Calculations on a thin film exposing the (11-20) face of FrCrSe2 (roughly 8 angstroms thick, using the ordered phase's crystallographic axes) with HISS yield a net magnetic moment μ of 0.75 μB per atom.

With r2SCAN+rVV10, we obtain for a substitutional Ru impurity at the Si site (RuSi) in pyrite-type SiN2 (on 1 of 16 sublattice sites) a net μ_spin per cell of 2 Bohr magnetons and a largest local spin magnetic moment μ_spin of 1.478 Bohr magnetons.

Calculations on a substitutional Cd impurity at the In site (CdIn) in InAl5P3Sb3 (space group P3m1) (on 1 of 4 sublattice sites) with r2SCAN (remark: doubtful: the moment doesn't fit the electron count, so bands are partly filled on this k-mesh) yield a net μ_spin per cell of 0.556 Bohr magnetons and a largest local spin magnetic moment μ_spin of 0.083 Bohr magnetons.

With OFR2, we obtain for LaYSbO2 (space group I4mm) a calculated band gap Eg of 0.00 eV.

With LDA, we obtain for a substitutional Ga impurity at the Sn site (GaSn) in ZrSnS3Se (space group Imm2) (on 1 of 4 sublattice sites) (remark: doubtful: it includes the strain energy of another functional's geometry) a ΔE_sub of 0.13 eV.

With HISS, we obtain for Pt3AuZn4 (space group P4/mmm) an electronic density of states near the Fermi level (within about 0.2 eV) of 0.188 states/eV per atom.

With PBEsol, we obtain for the (110) facet of CaSc4Zn5 (space group P4/mmm) (film 7.1 angstroms in thickness) a calculated band gap Eg of 0.00 eV.

Calculations on the (110) facet of SrTl (space group Pm-3m) (film 14.2 angstroms in thickness) with r2SCAN yield a surface energy per unit area of 0.56 J m⁻².

With r2SCAN+D3(BJ), we obtain for Hf2Zr2SnS10 (space group C2/m) a calculated band gap Eg of 0.95 eV.

Calculations on K3RbCu2Au2Cl4Br8 (space group P-4m2) with r2SCAN yield a formation enthalpy of -1.17 eV/atom.

Calculations on a substitutional C impurity at the N site (CN) (site 5 of 7) in Al3B4N7 (space group R3m) (C doping level: 4.76%) with PBEsol+D3(BJ) yield a calculated widest band gap in the vicinity of the Fermi level of 1.746 eV and a calculated occupied-unoccupied gap of 0.000 eV.

Calculations on InGa2Te2Se (space group Cm) with HSE06+D3 yield an average interlayer spacing of 7.851 angstrom.

With r2SCAN, we obtain for a neutral Pt vacancy (site 4 of 4) in Sc2MnPt9 (space group P4/mmm) (24-atom cell) a mean radial shift ⟨Δr⟩ of the defect's first neighbours (negative if inward) of -0.030 angstrom and a largest displacement magnitude among host-lattice atoms of 0.093 angstrom.

Calculations on a substitutional Ga impurity at the Al site (GaAl) (site 1 of 5) in Sr2AuAl7 (space group P4mm) (on 1 of 28 sublattice sites) with SCAN+rVV10 (remark: doubtful: it includes the strain energy of another functional's geometry) yield a ΔE_sub of -0.33 eV.

Calculations on RuO3 (space group P6322) with HSE06 yield an electronic density of states near the Fermi level (within about 0.2 eV) of 0.266 states/eV per atom.

Calculations on the (100) facet of MnCu4S5 (space group I-4) (film 8.1 angstroms in thickness) with PBEsol yield an electronic density of states near the Fermi level (within about 0.2 eV) of 0.341 states/eV per atom, a spin polarisation of the electronic states near the Fermi level of 57.35 % and a largest local spin magnetic moment μ_spin of 1.233 Bohr magnetons.

With r2SCAN, we obtain for Fe3Co3Ni (space group R3m) a formation enthalpy of 0.01 eV/atom.

With r2SCAN+rVV10, we obtain for Nb4GeSe8 (space group C2/m) an a-axis lattice constant of 27.38 angstrom, a cell length b of 3.492 angstrom, a unit cell dimension c of 6.026 angstrom, a mass per unit volume of 6.356 g/cm³, a ⟨dNN⟩ of 2.601 angstrom and a conventional unit-cell parameter β of 102.6 deg.

With r2SCAN, we obtain for BiIn3S6 (space group P21/m) a me* of 0.48 m₀.

With r2SCAN, we obtain for the (110) facet of BaLa8Ir4 (space group C2/m) (film 4.1 angstroms in thickness) a work function Φ of 2.57 eV.

Calculations on La4BiAs2Se (space group P2/m) with HSE06 yield an electronic density of states near the Fermi level (within about 0.4 eV) of 0.265 states/eV per atom.

With HSE06+D3(BJ), we obtain for a substitutional Hf impurity at the Sn site (HfSn) in TiSnSe4 (space group P-1) (on 1 of 4 sublattice sites) (remark: doubtful: it includes the strain energy of another functional's geometry) a ΔE_sub of -3.41 eV.

With SevenNet-0 (machine-learned potential), we obtain for a neutral Ga vacancy (site 2 of 3) in Ga3Al4As6Sb (space group Imm2) (28-atom cell, from the pure elements) an E_form of 2.37 eV.

With r2SCAN, we obtain for a substitutional Rb impurity at the Ba site (RbBa) in BaAg3In4 (space group P4/mmm) (on 1 of 4 sublattice sites) an a-axis lattice constant of 4.742 angstrom, a unit cell dimension c of 9.223 angstrom, an average bond length at the dopant site (16 nearest neighbors) of 3.736 angstrom and a change in cell volume per atom of 0.256 %.